Q: What does PBEsol give for Cd3Se2Te(010) surface [#9] (7.6 Å thick film)?
A: The γ_surf is 0.27 J/m^2.

Task: estimate the SevenNet-l3i5 (machine-learned potential) result for HfTi2CrC4(010) surface [#12] (6.1 Å thick film).
Answer: γ_surf 2.78 J/m^2

Q: What does LDA give for Sr2Ga3(001) surface [#63] (6.5 Å thick film) (remark: doubtful: it includes the strain energy of another functional's geometry)?
A: The γ_surf is 0.96 J/m^2.

Q: What does HISS+SOC give for RuSbAs(110) surface [#14] (12.4 Å thick film) (remark: doubtful: it includes the strain energy of another functional's geometry)?
A: The γ_surf is 1.73 J/m^2.

Task: estimate the rMS-RPBEl result for LaYInGa(110) surface [#216] (7.9 Å thick film) (remark: doubtful: it includes the strain energy of another functional's geometry).
Answer: γ_surf 0.90 J/m^2

Task: estimate the PBEsol result for Pd3Sb2(010) surface [#72] (16.3 Å thick film).
Answer: γ_surf 0.70 J/m^2

Q: What does PBEsol give for CsHg2GaTe4(001) surface [#23] (4.7 Å thick film)?
A: The γ_surf is 0.13 J/m^2.

Q: What does PET-OMat-S (machine-learned potential) give for the (11-20) surface of Rb4PtAs2 [R-3m] (11.6 Å film)?
A: The γ_surf is 0.21 J/m^2.

Q: What does rMS-RPBEl give for MgZrAg(110) surface [#129] (11.6 Å thick film) (remark: doubtful: it includes the strain energy of another functional's geometry)?
A: The γ_surf is 1.30 J/m^2.

Q: What does LDA give for La3As2S(100) surface [#71] (8.5 Å thick film) (remark: doubtful: it includes the strain energy of another functional's geometry)?
A: The γ_surf is 1.28 J/m^2.

Task: estimate the HISS result for Mg3Y3Zn2Al(10-10) surface [#189] (13.1 Å thick film) (remark: doubtful: it includes the strain energy of another functional's geometry).
Answer: γ_surf 1.35 J/m^2

Q: What does r²SCAN give for MgLaPt4Al2(11-20) surface [#166] (4.3 Å thick film)?
A: The γ_surf is 1.36 J/m^2.

Task: estimate the PBEsol result for Yb3AuIn3Ge2(10-10) surface [#189] (12.6 Å thick film).
Answer: γ_surf 0.94 J/m^2

Task: estimate the r²SCAN result for Cd2Zn2Se3Te(11-20) surface [#160] (6.3 Å thick film).
Answer: γ_surf 0.36 J/m^2

Q: What does PET-OMat-S (machine-learned potential) give for Zr2N(10-10) surface [#164] (8.5 Å thick film)?
A: The γ_surf is 1.87 J/m^2.

Task: estimate the PET-OMat-S (machine-learned potential) result for the (11-20) surface of Ti2FeCoSb2 [R3m] (8.2 Å film).
Answer: γ_surf 1.64 J/m^2

Q: What does LDA give for the (010) surface of Pb4SnS4Se [Cm] (8.4 Å film) (remark: doubtful: it includes the strain energy of another functional's geometry)?
A: The γ_surf is 0.51 J/m^2.

Task: estimate the vdW-DF-C09 result for CaZr4Zn5(101) surface [#123] (9.9 Å thick film).
Answer: γ_surf 2.09 J/m^2

Task: estimate the PET-MAD-S 1.6 (machine-learned potential) result for the (010) surface of Rb3LuF6 [C2/m] (13.1 Å film).
Answer: γ_surf 0.31 J/m^2

Q: What does r2SCAN+SOC give for CsZnAs(010) surface [#12] (4.2 Å thick film) (remark: doubtful: it includes the strain energy of another functional's geometry)?
A: The γ_surf is 0.51 J/m^2.

Q: What does LDA give for YScAsTe(11-20) surface [#160] (8.0 Å thick film) (remark: doubtful: it includes the strain energy of another functional's geometry)?
A: The γ_surf is 1.20 J/m^2.

Task: estimate the PET-OMat-S (machine-learned potential) result for Mn3Co2(001) surface [#15] (11.7 Å thick film).
Answer: γ_surf 3.01 J/m^2

Q: What does HSE06 give for Pb7S5Se2(010) surface [#2] (8.5 Å thick film)?
A: The γ_surf is 0.36 J/m^2.

Task: estimate the PBEsol result for VPd3Cu2(110) surface [#123] (11.6 Å thick film).
Answer: γ_surf 2.02 J/m^2

Task: estimate the HSE06 result for BaSr2CrF8(110) surface [#2] (7.1 Å thick film).
Answer: γ_surf 0.29 J/m^2

Q: What does HSEsol give for Mo8Cr(110) surface [#139] (13.1 Å thick film) (remark: doubtful: it includes the strain energy of another functional's geometry)?
A: The γ_surf is 3.40 J/m^2.

Q: What does HSE06 give for La3AlO(100) surface [#63] (7.6 Å thick film) (remark: doubtful: it includes the strain energy of another functional's geometry)?
A: The γ_surf is 0.85 J/m^2.

Q: What does PET-OMat-S (machine-learned potential) give for orthorhombic Cu3Ge(100) surface (8.3 Å thick film)?
A: The γ_surf is 0.95 J/m^2.

Q: What does PBEsol give for SrHOBr(11-20) surface [#186] (8.3 Å thick film)?
A: The γ_surf is 0.42 J/m^2.

Task: estimate the r²SCAN result for MgZrRh(100) surface [#129] (9.7 Å thick film).
Answer: γ_surf 1.84 J/m^2

Q: What does PBEsol give for the (11-20) surface of Ta3WC3 [R3m] (4.6 Å film)?
A: The γ_surf is 3.46 J/m^2.

Q: What does r2SCAN+rVV10 give for AgF2(101) surface [#140] (11.1 Å thick film) (remark: doubtful: the cells may differ in a second way, such as a distortion that only some of them made, so their differences needn't come from the stated change)?
A: The γ_surf is 0.67 J/m^2.